DFT results

Q: What does r2SCAN give for the (11-20) surface of BeCdHgS3 in P3m1 (7.8 Å film)?
A: The surface formation energy is 0.17 J/m2.

Q: What does r2SCAN give for neutral interstitial He in cotunnite-type CaH$_{2}$ in Pnma (cell size N$_{atoms}$ = 24)?
A: The largest host-atom relaxation distance is 0.242 angstrom.

Task: estimate the HSE06 result for the (001) surface plane of orthorhombic CoHfSi in Pnma (3.5 Å thin film) (remark: doubtful: it includes the strain energy of another functional's geometry).
Answer: surface formation energy 2.64 J/m2

Task: estimate the PET-OMAD-S (machine-learned potential) result for a neutral vacant C site (site 3 of 5) in rhombohedral C$_{5}$MoTi$_{2}$Zr$_{2}$ in R3m (40-atom cell, chemical potentials of the pure elements).
Answer: ΔE$_{f}$ 1.01 eV